Calculated properties

AgCaSb (F-43m, #216) | r²SCAN+rVV10 | theoretical VBM–CBM gap: 0.27 eV
Pd6GaGe (I-42m) | r2SCAN | absorptive part of the interband relative permittivity at 3 eV: 13 | absorptive part of the interband relative permittivity at 5 eV: 7.4
ZnIn2SnSb4 (I-42m) | r²SCAN+rVV10 | electron mass m* in the basal (ab) plane: 0.018 m_0 | me*[001]: 0.019 m_0
NiPt5Se12 (C2/m, #12) | HSE06 | theoretical band gap with SOC: 0.11 eV
Y2AuZn (P4/mmm) | r2SCAN | 400–700 nm absorption cross section per volume of a sphere in water in the small-particle limit: 22 μm²/μm³ | 700–1350 nm absorption cross section per volume of a sphere in water in the small-particle limit: 6.5 μm²/μm³
Cr6P4U (P-6m2, #187) | r2SCAN | uranium 6d density of states at the Fermi energy per eV per uranium atom: 0.25 | uranium 5f density of states at the Fermi energy per eV per uranium atom: 1.25 | chromium 3d density of states at the Fermi energy per eV per chromium atom: 0.40 | phosphorus 3p density of states at the Fermi energy per eV per phosphorus atom: 0.073
BaBiIn2 (P4/mmm, #123) | r²SCAN+rVV10 | ΔHf: -0.49 eV/atom
F12K2RhZn3 (C2/m, #12) | r2SCAN | volume per atom: 15.8 Å3/atom
CuYZn (Pnma, #62) | r2SCAN | Y 4d orbital occupancy per atom: 2.4 | centre of gravity of the occupied Y 4d states with respect to the Fermi energy: -2.08 eV | Cu 3d orbital occupancy per atom: 9.7 | centre of gravity of the occupied Cu 3d states with respect to the Fermi energy: -3.23 eV | Zn 3d orbital occupancy per atom: 9.9 | centre of gravity of the occupied Zn 3d states with respect to the Fermi energy: -7.31 eV
AgCa2O3 (C2/m, #12) | HSE06 | maximum magnitude of the atomic-sphere moment μ(Ag): 0.34 μB | maximum magnitude of the atomic-sphere moment μ(O): 0.12 μB
Ba2CrS6U (C2/m, #12) | r2SCAN | theoretical min. direct gap: 1.02 eV | theoretical band gap with SOC: 0.95 eV
Bi4La3Rh3 (I-43d, #220) | r²SCAN+rVV10 | Bi 6s orbital occupancy per atom: 1.6 | centre of gravity of the occupied Bi 6s states with respect to the Fermi energy: -10.97 eV | Bi 6p orbital occupancy per atom: 3.3 | centre of gravity of the occupied Bi 6p states with respect to the Fermi energy: -2.70 eV
Ac6PuO12 (R-3) | r²SCAN+U | magnetic moment per atom: 0.11 μB/atom
SrCrIrP2 (I-4m2) | r2SCAN | theoretical VBM–CBM gap: 0.00 eV
O12PoSc6 (R-3, #148) | r2SCAN | me*: 4.80 m_0
C15H9BrCl2O (P21, #4) | r²SCAN+rVV10 | theoretical min. direct gap: 2.47 eV
MgN6Sc5 (C2/m, #12) | r2SCAN | bulk modulus: 198 GPa
ScPt5Zn4 (P4/mmm) | r2SCAN | average Bader volume of Sc: 9.7 Å³ | average Bader volume of Pt: 19.4 Å³ | average Bader volume of Zn: 10.2 Å³
CaRh2PdC (P4/mmm) | r2SCAN | C11: 323 GPa | C12: 136 GPa | C13: 107 GPa | C33: 233 GPa | C44: 45.0 GPa | C66: 95.1 GPa
Mg3Ti4(PO4)6 (P-1) | r²SCAN+U | electron density-of-states effective mass: 8.2 m_0 | conduction band effective density of states Nc at 300 K: 5.9e+20 cm^-3 | energy of the next same-spin conduction band above the lowest conduction band: 0.15 eV | energy separation to the opposite-spin conduction band minimum: 0.58 eV | hole mass: 46 m_0 | mh* (DOS): 14 m_0
Cs2F6Tc (P-3m1, #164) | r2SCAN | Pugh's ratio B/G: 2.09 | vl: 2.99 km/s | transverse speed of sound: 1.61 km/s | average sound velocity: 1.80 km/s | Debye temperature (ΘD): 202 K | amorphous limit of the lattice thermal conductivity: 0.49 W m-1 K-1
Br5Rb2Tl2 (Ima2, #46) | r²SCAN+rVV10 | average Bader volume of Rb: 30.9 Å³ | average Bader volume of Tl: 29.8 Å³ | average Bader volume of Br: 42.7 Å³
Ce2PdSi3 (P6/mmm, #191) | r2SCAN | Si 3p orbital occupancy per atom: 2.9 | centre of gravity of the occupied Si 3p states with respect to the Fermi energy: -3.18 eV
NSc2Se (R-3m, #166) | r2SCAN | rigidity modulus: 93.8 GPa | elastic modulus: 228 GPa | Poisson's ratio σ: 0.22 | mass per unit volume: 4.93 g/cm^3 | bulk modulus of elasticity: 134 GPa | universal anisotropy index (5G_V/GR + KV/KR − 6): 0.05
Hf2MgPt9 (P4/mmm, #123) | r2SCAN | C11: 336 GPa | C12: 180 GPa | C13: 182 GPa | C33: 333 GPa | C44: 125 GPa | C66: 124 GPa
CsNpS4Si (P-1, #2) | r²SCAN+rVV10 | volume per atom: 27.1 Å3/atom
Ag2BaY (P4/mmm, #123) | r2SCAN | ΔHf: -0.24 eV/atom
BaTm2ZnO5 (Pnma) | r2SCAN | Ba 5p orbital occupancy per atom: 5.9 | VBM-referenced center of mass of the occupied Ba 5p partial DOS: -11.33 eV | Tm 5d orbital occupancy per atom: 1.3 | VBM-referenced center of mass of the occupied Tm 5d partial DOS: -3.01 eV | Zn 3d orbital occupancy per atom: 9.9 | VBM-referenced center of mass of the occupied Zn 3d partial DOS: -5.16 eV
Pt7Al3 (C2/m) | r2SCAN | 400–700 nm absorption cross section per volume of a sphere in water in the small-particle limit: 14 μm²/μm³ | 700–1350 nm absorption cross section per volume of a sphere in water in the small-particle limit: 4.5 μm²/μm³
Mg14ZrGa (Amm2) | r2SCAN | reflectance at a wavelength of 450 nm: 78 % | reflectance at a wavelength of 550 nm: 78 % | reflectance at a wavelength of 633 nm: 79 % | reflectance at a wavelength of 650 nm: 79 %
BaNiZn (Pnma, #62) | r2SCAN | 400–700 nm absorption cross section per volume of a sphere in water in the small-particle limit: 25 μm²/μm³ | 700–1350 nm absorption cross section per volume of a sphere in water in the small-particle limit: 6.8 μm²/μm³
rock-salt strontia (Fm-3m, #225) | r²SCAN shifted to the HSE06 gap | absorption threshold for vertical transitions at α = 10 μm⁻¹: 5.20 eV | optical absorption coefficient for vertical transitions at a wavelength of 589 nm: 0.00 per μm | ideal PCE at 0.5 μm absorber thickness (direct transitions only): 0.0 %